With LDA, we obtain for Sn2Pb3Si3 [P3m1] a length of lattice vector a of 4.358 angstrom and a c-axis length of 14.47 angstrom.
Calculations on TiSiO4 [Pmn21] with SevenNet-0 (machine-learned potential) yield a formation enthalpy of -2.8 eV/atom.
With PBEsol, we obtain for the (1 0 0) face of MoSi2-type Hf2Cu [I4/mmm] (4.7 Å thick layer) an average nearest-neighbor distance of 2.736 angstrom, a slab thickness between the outermost nuclei of 2.934 angstrom and a smallest interatomic separation of 2.726 angstrom.
With PBE, we obtain for the (0 0 1) face of ordered FeGe0.5Si0.5 [P21] (4.6 Å thick layer) a density of states within about 0.2 eV of the Fermi energy of 0.669 states/eV per atom, a degree of spin polarisation around EF of -28.71 % and a maximum local spin moment of 2.046 μ_B.
With LDA, we obtain for a Re-on-W substitution (site 1 of 2) in W2MoVS8 [Pmm2] (substituted fraction x = 1/4) a density of states within about 0.4 eV of the Fermi energy of 0.215 states/eV per atom.
With PBEsol, we obtain for the (1 0 0) face of TiPdSi2 [Pmn21] (7.8 Å thick layer) a γ_surf of 1.4 J/m^2.
Calculations on the (11-20) face of ordered Sn0.25Si0.75C [P3m1] (8.0 Å thick layer) with LDA yield an E_vac − E_VBM of 5.1 eV.
Calculations on neutral Si on the C site in CSi3 [P-4m2] (simulation box of 32 atoms) with PBEsol yield a density of states within about 0.4 eV of the Fermi energy of 0.131 states/eV per atom.
With WC, we obtain for ordered Mg0.5Cd0.5SiAs2 [I-4] a conduction-band effective mass of 0.09 m0.
With PBE+D3(BJ), we obtain for the (0 0 1) face of ordered In0.5Ga0.5Bi [P-4m2] (9.6 Å thick layer) (remark: doubtful) a density of states within about 0.2 eV of the Fermi energy of 0.320 states/eV per atom.
With LDA, we obtain for the (1 1 0) face of LiCrRu2 [Fm-3m] (8.2 Å thick layer) (remark: doubtful: it includes the strain energy of another functional's geometry) a γ_surf of 2.6 J/m^2.
With PBE+D3(BJ), we obtain for a sheet of CdI2-type HfSe2 (2 monolayers) (remark: doubtful) a hole effective mass (harmonic mean over directions) of 0.178 m0.
Calculations on the (10-10) face of ZrOs2 [P63/mmc] (4.5 Å thick layer) with LDA yield a density of states within about 0.2 eV of the Fermi energy of 1.289 states/eV per atom.
With PW91, we obtain for the (100) surface of Cs3BrI2 [Cmmm] (6.3 Å film) (remark: doubtful: it includes the strain energy of another functional's geometry) a γ_surf of 0.1 J/m^2.
Calculations on an I-on-Se substitution (site 3 of 3) in ordered WS0.5Se1.5 [P-6m2] (substituted fraction x = 1/18) with SevenNet-0+D3(BJ) (machine-learned potential) yield a substitutional energy of 0.8 eV.
Calculations on a Cd-on-Pd substitution (site 1 of 3) in alpha-MgPd3 (dopant: Cd, 8.33%) with r2SCAN yield a length of lattice vector a of 4.055 angstrom, a c-axis length of 15.09 angstrom, an average of the 12 shortest interatomic distances from the doping site of 2.807 angstrom and a volumetric strain based on volume per atom of 1.960 %.